AlNb2ZrC2 (P63/mmc, #194)
functional: r2SCAN meta-GGA
ΔH_f: -0.78 eV atom⁻¹

La2GeCl2 (R-3m, #166)
functional: HSE06+D3(BJ)
remark: doubtful: it includes the strain energy of another functional's geometry
ΔH_f: -1.91 eV atom⁻¹

COSe (R3m, #160)
functional: rev-vdW-DF2
isotropic shear modulus μ (Hill approximation): 4.06 GPa
VRH Young's modulus: 10.04 GPa
elastic stiffness coefficient c11: 10.63 GPa
elastic stiffness coefficient c12: 3.85 GPa
elastic stiffness coefficient c13: 0.90 GPa

monoclinic tetrathiafulvalene (C6H4S4), at 0.5 GPa
functional: CAM-B3LYP
theoretical E_g (direct): 5.089 eV

Sc2Rb2As2S (I4/mmm, #139)
functional: DFT-LDA
electronic density of states near the Fermi level (within about 0.2 eV): 0.319 states/eV per atom

Pt3VSe6Te2 (P3m1, #156), -1% [11-20] uniaxial strain
functional: HSE06+D3(BJ)
magnetization M: 0.14 μB/atom

Bi2Ti3ScP2 (P3m1, #156), P3m1-type order, 24% pairs of dissimilar atoms
functional: HSE06 hybrid DFT
theoretical VBM–CBM gap: 0.00 eV

Hf3Mg5 (I4/mmm, #139)
functional: DFT (PBEsol)
cell volume per atom: 21.2 Å³/atom